Computed values

HCl-induced splitting of Al(NH2)2(NH3)-NHAl(NH2)2(NH3) (AlN model cluster) at its Al–N bond under aqueous conditions, 3 extra explicit H2O, [preassociated etchant] = 1 M, direct route, no adduct by ωB97M-V/SMD//B3LYP-D4 (remark: this method missed its lab check; includes the metal's uptake of water; the metal may hold too few waters; forms with a further bridge, which can be much lower, were left out) => ΔG(separated reactants → reactant complex) at 25 °C -318.7 kJ/mol, Gibbs energy at 25 °C of the activated complex (forming Al···Cl, breaking Al···N) minus that of the isolated reactants -217.6 kJ/mol, G(product complex) − G(separated reactants) at 25 °C -275.7 kJ/mol
the aqueous cleavage of the Si-O bond of Si(CH2OH)(OH)2-OSiH3 (a cluster model of a low-k film or a silane's monolayer) by HF with H3O⁺, 3 further explicit waters, etchant at 1 mol/L, its parts already together, associative path by ωB97M-V/C-PCM//B3LYP-D4 (remark: this method missed its lab check) => ΔG(separated reactants → reactant complex) at 25 °C 12.8 kJ/mol, first transition-state free energy with respect to infinitely separated reactants (silicon–fluorine bond formation and hydrogen transfer, 25 °C) 53.3 kJ/mol, Gibbs free energy of the first intermediate (adduct) relative to the separated reactants at 25 °C 44.3 kJ/mol, G_rel of intermediate 2 (adduct, 25 °C, reference: reactants at infinite separation) 21.0 kJ/mol, G(product complex) − G(separated reactants) at 25 °C 4.6 kJ/mol
the aqueous cleavage of the Ti-O bond of Ti(OH)3-OTi(OH)3 (a cluster model of TiO2) by OH⁻, no further explicit waters, etchant at 1 mol/L, hydrolysis by ωB97M-V/SMD//B3LYP-D4 (remark: this method missed its lab check; includes the metal's uptake of water; the metal may hold too few waters; with so few waters the separated reactants lie too high, so the etchant seems too reactive; forms with a further bridge, which can be much lower, were left out) => ΔG(separated reactants → reactant complex) at 25 °C -89.9 kJ/mol, ΔG‡ (Ti–O cleavage, 25 °C, vs. separated reactants) -58.6 kJ/mol, G(product complex) − G(separated reactants) at 25 °C -68.3 kJ/mol
the aqueous cleavage of the Si-O bond of Si(C6H5)(OH)2-OSiH3 (a cluster model of a low-k film or a silane's monolayer) by F⁻, 3 further explicit waters, etchant at 1 mol/L, associative path by r2SCAN-D4/SMD//B3LYP-D4 (remark: this method missed its lab check) => ΔG(separated reactants → reactant complex) at 25 °C 0.4 kJ/mol, Gibbs free energy of the first transition state (Si-F bond formation) relative to the separated reactants at 25 °C 27.7 kJ/mol, ΔG of the adduct intermediate with respect to the separate reactants at 25 °C 27.2 kJ/mol, Gibbs free energy of TS2 (Si–O bond cleavage) relative to the separated reactants at 25 °C 51.0 kJ/mol, G(product complex) − G(separated reactants) at 25 °C 13.3 kJ/mol
OH⁻-induced splitting of the Sn–N bond in the oxidized tin nitride surface model Sn(OH)3-NHSn(OH)3 under aqueous conditions, with 3 extra water molecules treated explicitly, 1 mol L⁻¹ etchant, via hydrolysis by ωB97M-V/C-PCM//B3LYP-D4 (remark: this method missed its lab check; includes the metal's uptake of water; the metal may hold too few waters; forms with a further bridge, which can be much lower, were left out) => ΔG(separated reactants → reactant complex) at 25 °C -169.4 kJ/mol, ΔG‡ (Sn–N cleavage, 25 °C, vs. separated reactants) -109.5 kJ/mol, G(product complex) − G(separated reactants) at 25 °C -171.1 kJ/mol
aqueous-phase rupture of the Si–O linkage by H3PO4 in hafnium silicate modeled as the cluster Si(OH)3-OHf(OH)3, plus 3 explicit H2O, etchant conc. 1 M, proceeding associatively by ωB97M-V/C-PCM//B3LYP-D4 (remark: this method missed its lab check; includes the metal's uptake of water; the metal may hold too few waters; forms with a further bridge, which can be much lower, were left out) => ΔG(separated reactants → reactant complex) at 25 °C -96.4 kJ/mol, first transition-state free energy with respect to infinitely separated reactants (silicon–oxygen bond formation and hydrogen transfer, 25 °C) -48.7 kJ/mol, Gibbs free energy of the first intermediate (adduct) relative to the separated reactants at 25 °C -44.7 kJ/mol, Gibbs free energy of the second transition state (H transfer) relative to the separated reactants at 25 °C -25.3 kJ/mol, G_rel of intermediate 2 (adduct, 25 °C, reference: reactants at infinite separation) -23.3 kJ/mol, relative Gibbs energy of intermediate 3 (adduct, 25 °C, separated reactants = 0) -33.5 kJ/mol
aqueous H2O2/HCl oxidation of the corner SiF-Si bond on an H-terminated Si10 cage representing Si(111), 3 extra explicit H2O, preassociated etchant at 1 mol/L, multistep oxidation by PBE0-D3(BJ)/SMD//B3LYP-D4 (remark: this method missed its lab check) => ΔG(separated reactants → reactant complex) at 25 °C 29.4 kJ/mol, ΔG of the adduct intermediate with respect to the separate reactants at 25 °C 91.9 kJ/mol, ΔG(TS2) vs. separated reactants (Si–O formation, Si–Si and O–O scission, H transfer, 25 °C) 91.4 kJ/mol, G(product complex) − G(separated reactants) at 25 °C -458.0 kJ/mol
aqueous reaction Si(OH)3-NHSi(NH2)3 + HF2⁻ (Si–N scission, SiN_x cluster model), plus 3 explicit H2O, etchant conc. 1 M, proceeding associatively by ωB97M-V/SMD//B3LYP-D4 (remark: this method missed its lab check) => ΔG(separated reactants → reactant complex) at 25 °C -4.6 kJ/mol, Gibbs free energy of the first transition state (Si-F bond formation) relative to the separated reactants at 25 °C 53.0 kJ/mol, ΔG of the adduct intermediate with respect to the separate reactants at 25 °C -6.1 kJ/mol, G(product complex) − G(separated reactants) at 25 °C -29.1 kJ/mol
the aqueous cleavage of the Ge-O bond of Ge(GeH3)(OH)2-OGeH3 (a cluster model of germanium's native oxide) by water, 3 further explicit waters, in pure water, associative path by r2SCAN-D4/SMD//B3LYP-D4 (remark: this method missed its lab check) => ΔG(separated reactants → reactant complex) at 25 °C 11.2 kJ/mol, ΔG_TS1 vs. isolated reactants (Ge–O bond making plus 2 H transfers, T = 25 °C) 74.3 kJ/mol, ΔG of the adduct intermediate with respect to the separate reactants at 25 °C 37.7 kJ/mol, G(product complex) − G(separated reactants) at 25 °C 16.8 kJ/mol
the aqueous cleavage of the Si-Sb bond of SiH2(OH)-SbH2 (a cluster model of antimony-doped silicon) by HF with H3O⁺, 3 further explicit waters, etchant at 1 mol/L, its parts already together, associative path by LC-ωPBE-D3(BJ)/SMD//B3LYP-D4 (remark: this method missed its lab check) => ΔG(separated reactants → reactant complex) at 25 °C 18.5 kJ/mol, first transition-state free energy with respect to infinitely separated reactants (silicon–fluorine bond formation and hydrogen transfer, 25 °C) 72.6 kJ/mol, ΔG of the adduct intermediate with respect to the separate reactants at 25 °C 68.5 kJ/mol, relative Gibbs energy of TS2 (Si-Sb cleavage and H transfer, 25 °C, separated reactants = 0) 85.6 kJ/mol, G(product complex) − G(separated reactants) at 25 °C -65.8 kJ/mol
oxidative attack of H2O2 together with HF on the Si–Si bond of the silicon model cluster Si(SiH3)2F-SiH3 in water, 3 extra explicit H2O, preassociated etchant at 1 mol/L, multistep oxidation by PBE0-D3(BJ)/SMD//B3LYP-D4 (remark: this method missed its lab check) => ΔG(separated reactants → reactant complex) at 25 °C 27.0 kJ/mol, first transition-state free energy with respect to infinitely separated reactants (silicon–oxygen bond formation and hydrogen transfer, 25 °C) 51.4 kJ/mol, ΔG of the adduct intermediate with respect to the separate reactants at 25 °C 51.1 kJ/mol, G_rel of TS2 (Si–O formation, Si–Si and O–O scission, 3 × H transfer, 25 °C, zero at isolated reactants) 83.0 kJ/mol, G(product complex) − G(separated reactants) at 25 °C -470.4 kJ/mol
cleavage of the Si–O bond by aqueous HF2⁻ in the Si(OH)3-OSi(OH)F2 cluster model of SiO2, plus 3 explicit H2O, etchant conc. 1 M, proceeding associatively by PBE0-D3(BJ)/SMD//B3LYP-D4 (remark: this method missed its lab check) => ΔG(separated reactants → reactant complex) at 25 °C -14.6 kJ/mol, ΔG of the adduct intermediate with respect to the separate reactants at 25 °C 5.6 kJ/mol
the aqueous cleavage of the Si-Si bond of Si(SiH3)3-SiH3 (a cluster model of silicon) by water (helped by NH3), 3 further explicit waters, etchant at 1 mol/L, associative path by ωB97M-V/C-PCM//B3LYP-D4 (remark: this method missed its lab check) => ΔG(separated reactants → reactant complex) at 25 °C 41.5 kJ/mol, first transition-state free energy with respect to infinitely separated reactants (silicon–oxygen bond formation and hydrogen transfer, 25 °C) 88.0 kJ/mol, Gibbs free energy of the first intermediate (adduct) relative to the separated reactants at 25 °C 78.4 kJ/mol, relative Gibbs energy of TS2 (Si-Si cleavage, 25 °C, separated reactants = 0) 112.8 kJ/mol, Gibbs free energy of the second intermediate (bond cleaved, new group on the central atom) relative to the separated reactants at 25 °C 101.7 kJ/mol, G(product complex) − G(separated reactants) at 25 °C -7.6 kJ/mol
aqueous reaction Si(NH2)2(OH)-N(SiH3)2 + H2F3⁻ (Si–N scission, SiN_x cluster model), plus 3 explicit H2O, etchant conc. 1 M, proceeding associatively by ωB97M-V/SMD//B3LYP-D4 (remark: this method missed its lab check) => ΔG(separated reactants → reactant complex) at 25 °C -1.7 kJ/mol, first transition-state free energy with respect to infinitely separated reactants (silicon–fluorine bond formation and hydrogen transfer, 25 °C) 31.5 kJ/mol, Gibbs free energy of the first intermediate (adduct) relative to the separated reactants at 25 °C -28.4 kJ/mol, ΔG(TS2, 2 H transfers) vs. separated reactants at 25 °C -6.0 kJ/mol, G_rel of intermediate 2 (adduct, 25 °C, reference: reactants at infinite separation) -36.6 kJ/mol, relative Gibbs energy of intermediate 3 (adduct, 25 °C, separated reactants = 0) -88.8 kJ/mol
cleavage of the Si-Si linkage in the Si cluster model SiH3-SiH3 by H2O in aqueous solution, in water alone, 1 additional explicit solvent water, direct route with no adduct by PBE0-D3(BJ)/SMD//B3LYP-D4 (remark: this method missed its lab check) => ΔG(separated reactants → reactant complex) at 25 °C 19.4 kJ/mol, TS ΔG relative to infinitely separated reactants, Si-O bond formation, Si-Si bond cleavage and H transfer, 25 °C 152.2 kJ/mol, G(product complex) − G(separated reactants) at 25 °C -39.4 kJ/mol
joint attack of HF and H3O⁺ on SiF3-OAl(OH)2(H2O) (a cluster representing aluminum silicate) that breaks the Si–O bond in water, associative route in 1 M pre-associated etchant with 3 extra explicit solvent waters by PBE0-D3(BJ)/SMD//B3LYP-D4 (remark: this method missed its lab check; includes the metal's uptake of water; the metal may hold too few waters; forms with a further bridge, which can be much lower, were left out) => ΔG(separated reactants → reactant complex) at 25 °C -56.8 kJ/mol, Gibbs free energy of the first transition state (Si-F bond formation) relative to the separated reactants at 25 °C -31.7 kJ/mol, Gibbs free energy of the first intermediate (adduct) relative to the separated reactants at 25 °C -52.2 kJ/mol, ΔG(TS2, 2 H transfers) vs. separated reactants at 25 °C -20.5 kJ/mol, G_rel of intermediate 2 (adduct, 25 °C, reference: reactants at infinite separation) -30.9 kJ/mol, ΔG‡ for Si-O bond formation via TS3 measured from the separated reactants at 25 °C -16.6 kJ/mol
aqueous oxidation of the Si-Si bond of SiH(OSiH3)(SiH3)-SiH3 (a cluster model of silicon's native oxide) by H2SO5, 3 extra explicit H2O, preassociated etchant at 1 mol/L, multistep oxidation by ωB97M-V/C-PCM//B3LYP-D4 (remark: this method missed its lab check) => ΔG(separated reactants → reactant complex) at 25 °C 32.7 kJ/mol, first transition-state free energy with respect to infinitely separated reactants (silicon–oxygen bond formation and hydrogen transfer, 25 °C) 98.8 kJ/mol, ΔG of the adduct intermediate with respect to the separate reactants at 25 °C 86.4 kJ/mol, ΔG(TS2) vs. separated reactants (Si–O formation, Si–Si and O–O scission, H transfer, 25 °C) 108.8 kJ/mol, G(product complex) − G(separated reactants) at 25 °C -505.0 kJ/mol
aqueous cleavage of the Si-O bond of Si(OH)3-OB(OH)3⁻ (a cluster model of borosilicate glass) by HF2⁻ with NH4⁺, associative route in 1 M pre-associated etchant with 3 extra explicit solvent waters by ωB97M-V/SMD//B3LYP-D4 (remark: this method missed its lab check) => ΔG(separated reactants → reactant complex) at 25 °C 4.2 kJ/mol, Gibbs free energy of the first transition state (Si-F bond formation) relative to the separated reactants at 25 °C 43.3 kJ/mol, Gibbs free energy of the first intermediate (adduct) relative to the separated reactants at 25 °C 28.2 kJ/mol, Gibbs free energy of the second transition state (H transfer) relative to the separated reactants at 25 °C 46.5 kJ/mol, G_rel of intermediate 2 (adduct, 25 °C, reference: reactants at infinite separation) 14.9 kJ/mol, G(product complex) − G(separated reactants) at 25 °C -2.1 kJ/mol
aqueous cleavage of the Si-O bond of Si(CH3)3-OSiH3 (a cluster model of a low-k organosilicate) by HF with acetic acid, 3 extra explicit H2O, [preassociated etchant] = 1 M, direct route, no adduct by ωB97M-V/SMD//B3LYP-D4 (remark: this method missed its lab check) => ΔG(separated reactants → reactant complex) at 25 °C 23.3 kJ/mol
aqueous cleavage of the Si-O bond of Si(CH3)2-O in the ring Si(CH3)2O(SiH2O) (a cluster model of a low-k organosilicate) by water (helped by H3PO4), plus 3 explicit H2O, etchant conc. 1 M, proceeding associatively by LC-ωPBE-D3(BJ)/SMD//B3LYP-D4 (remark: this method missed its lab check) => ΔG(separated reactants → reactant complex) at 25 °C 21.8 kJ/mol, ΔG of the adduct intermediate with respect to the separate reactants at 25 °C 36.3 kJ/mol, G_rel of the second TS (Si–O bond rupture with 2 H transfers, 25 °C, isolated reactants = 0) 43.5 kJ/mol
hydrolysis of the Si–Cl bond in Si(SiH3)3–Cl (a cluster model of halogen-etched silicon) in aqueous solution, in water alone, 1 additional explicit solvent water, direct route with no adduct by DLPNO-CCSD(T)/CBS//B3LYP-D4 plus ωB97M-V/SMD solvation (remark: this method missed its lab check) => ΔG(separated reactants → reactant complex) at 25 °C 26.1 kJ/mol, G(product complex) − G(separated reactants) at 25 °C 44.7 kJ/mol
aqueous oxidation of the Si-Ge bond in SiH2(OH)-GeH3, a cluster model of SiGe, by peracetic acid with HF, 3 extra explicit H2O, preassociated etchant at 1 mol/L, multistep oxidation by PBE0-D3(BJ)/SMD//B3LYP-D4 (remark: this method missed its lab check) => ΔG(separated reactants → reactant complex) at 25 °C 19.7 kJ/mol, ΔG_TS1 vs. isolated reactants (Si–F bond making plus 5 H transfers, T = 25 °C) 58.4 kJ/mol, Gibbs free energy of the first intermediate (adduct) relative to the separated reactants at 25 °C 13.1 kJ/mol, ΔG(separated reactants → TS2) for Si–O bond formation with transfer of H at 25 °C 74.0 kJ/mol, G_rel of intermediate 2 (adduct, 25 °C, reference: reactants at infinite separation) 68.3 kJ/mol, Gibbs energy of the third transition state relative to the separated reactants (Ge-O forms, Si-Ge breaks and O-O breaks, 25 °C) 80.0 kJ/mol
the aqueous oxidation of the Si-Si bond of SiH3-SiH3 (a cluster model of silicon) by Br2, 3 further explicit waters, etchant at 1 mol/L, one-step oxidation by ωB97M-V/C-PCM//B3LYP-D4 (remark: this method missed its lab check) => ΔG(separated reactants → reactant complex) at 25 °C 39.9 kJ/mol, Gibbs energy of the transition state relative to the separated reactants (Si-O forms, Si-Br forms, Si-Si breaks and Br-Br breaks, 25 °C) 90.1 kJ/mol, G(product complex) − G(separated reactants) at 25 °C -281.7 kJ/mol
aqueous H2O2/HCl oxidation of the corner Si(OH)-Si bond on an H-terminated Si10 cage representing Si(111), 3 extra explicit H2O, preassociated etchant at 1 mol/L, multistep oxidation by ωB97M-V/C-PCM//B3LYP-D4 (remark: this method missed its lab check) => ΔG(separated reactants → reactant complex) at 25 °C 18.6 kJ/mol, first transition-state free energy with respect to infinitely separated reactants (silicon–oxygen bond formation and hydrogen transfer, 25 °C) 98.4 kJ/mol, ΔG of the adduct intermediate with respect to the separate reactants at 25 °C 90.1 kJ/mol, ΔG(TS2) vs. separated reactants (Si–O formation, Si–Si and O–O scission, H transfer, 25 °C) 120.5 kJ/mol, G(product complex) − G(separated reactants) at 25 °C -494.4 kJ/mol